TM predicts that Sb_P^{0} in orthorhombic Ga6P2As3Sb in Pmm2 (relative to the pure elements, supercell of 24 atoms) (remark: doubtful: it includes the strain energy of another functional's geometry) has an E_form of 0.74 eV.

HSE06 predicts that V_Ga^{0} (5-fold site) in triclinic Sr3Pt4Ga7 in P-1 (relative to the pure elements, supercell of 28 atoms) (remark: doubtful: it includes the strain energy of another functional's geometry) has an E_form of 1.33 eV.

rVV10 predicts that a sheet of NiSe in R-3m (4 layers) has a cleaving energy of 0.60 J m⁻².

PET-OMAD-S (machine-learned potential) gives tetragonal Nb2Ru3In in P4/mmm a K_0 of 204 GPa.

LDA predicts that the (010) surface of KNaC2 in Pnma (10.9 Å film) (remark: doubtful: it includes the strain energy of another functional's geometry) has a surface energy per unit area of 0.48 J m⁻².

PBEsol gives W_Nb^{0} in orthorhombic Ta2NbW5 in Pmm2 (relative to the pure elements, supercell of 32 atoms) an E_form of 0.03 eV.

BEEF-vdW predicts that rhombohedral Zr2Ta3Fe in R-3m has a mean atomic volume of 18.8 Å³ per atom.

r²SCAN gives a (10-10)-oriented trigonal MgPd3Cu2 surface in P-3m1 (11.1 Å thin film) a surface energy per unit area of 1.72 J m⁻².

r²SCAN predicts that tetragonal YFe2GeP in I4mm has an electronic DOS in a window of about ±0.4 eV centered on the Fermi energy of 0.595 states/eV per atom.

r²SCAN predicts that a (100)-oriented tetragonal AgZnPS4 surface in I-4 (11.3 Å thin film) has a nearest-neighbor distance averaged over all atoms of 2.137 Å, a slab thickness d between the centres of the outermost atoms of 11.53 Å and a shortest nearest-neighbor distance of 1.972 Å.

PBEsol gives a (110)-oriented tetragonal Ga2PBi surface in I-42d (10.4 Å thin film) an IP of 4.62 eV.

r²SCAN-L gives tetragonal Ta2Pt9Ag in P4/mmm an electronic DOS in a window of about ±0.4 eV centered on the Fermi energy of 0.420 states/eV per atom.

LDA gives KFeO3 in R-3m an electronic DOS in a window of about ±0.4 eV centered on the Fermi energy of 0.384 states/eV per atom.

rev-vdW-DF2 predicts that AlSeCl in P3m1 has a K_0 of 24 GPa.

HSE06 gives a 2D sheet of rhombohedral PtSe2 in R-3m (5 ML) a CBM depth below vacuum of 4.56 eV.

HSE06 predicts that InGaAl3P5 in Imm2 has a theoretical lowest direct band-gap energy E_dir of 2.266 eV.

HSE06 predicts that a (101)-oriented tetragonal YScAs surface in P4/nmm (10.8 Å thin film) (remark: doubtful: it includes the strain energy of another functional's geometry) has a surface energy per unit area of 1.62 J m⁻².

rMS-RPBEl predicts that Ni_Si in trigonal CoAl6Si2 in P31m (1 of 12 replaced) (remark: doubtful: it includes the strain energy of another functional's geometry) has a substitution energy E_sub of -1.33 eV.

vdW-DF predicts that the (110) surface of Au3InSb2 in I4/mmm (8.4 Å film) has a WF of 4.39 eV.

PBEsol gives tetragonal V5MnSi2 in P-4m2 (remark: doubtful: the average over energy may be far from the value at the Fermi level itself, and can even change the other way) an electronic DOS in a window of about ±0.4 eV centered on the Fermi energy of 0.856 states/eV per atom.

LDA gives monoclinic LiHfZrN3 in C2/m a theoretical band gap of 1.77 eV.

PBEsol predicts that Au_Ir in trigonal IrAg2CuAl4 in P3m1 (1 of 4 replaced) has an electronic DOS in a window of about ±0.4 eV centered on the Fermi energy of 0.215 states/eV per atom.

OFR2 predicts that Co_Al in triclinic AlPS3Se in P1 (1 of 6 replaced) (remark: doubtful: it includes the strain energy of another functional's geometry) has a substitution energy E_sub of 2.60 eV.

LDA gives orthorhombic AgCu2AsSe4 in Fmm2 an electronic DOS in a window of about ±0.4 eV centered on the Fermi energy of 0.311 states/eV per atom.

r²SCAN gives SrHf14Si9 in P1 (far pair) a minimum Sr–Sr separation of 4.913 Å.

MS1 predicts that Ge_Ga (site 5 of 7) in trigonal Ga7AlTe4Se4 in P3m1 (1 of 21 replaced) (remark: doubtful: it includes the strain energy of another functional's geometry) has a substitution energy E_sub of 1.33 eV.

PBEsol gives a (010)-oriented orthorhombic TlCdBr3 surface in Pnma (6.1 Å thin film) a nearest-neighbor distance averaged over all atoms of 2.696 Å, a slab thickness d between the centres of the outermost atoms of 6.734 Å and a shortest nearest-neighbor distance of 2.513 Å.

SevenNet-0 (machine-learned potential) predicts that Y6NiPt3Ag6 in P-6 has an enthalpy of formation of -0.68 eV/atom.

PBEsol+D3(BJ) predicts that SrCaZn2Cl8 in I-4 has a theoretical band gap of 4.55 eV.

PBEsol gives tetragonal PuSbTe in P4/nmm a mean atomic volume of 26.7 Å³ per atom.

HISS gives a (100)-oriented tetragonal Sc4SbTe3 surface in I4/mmm (5.8 Å thin film) (remark: doubtful: it includes the strain energy of another functional's geometry) a surface energy per unit area of 0.31 J m⁻².

vdW-DF2 gives a (0001)-oriented rhombohedral Ca2Mg4Zn surface in R-3m (14.8 Å thin film) a theoretical band gap of 0.00 eV.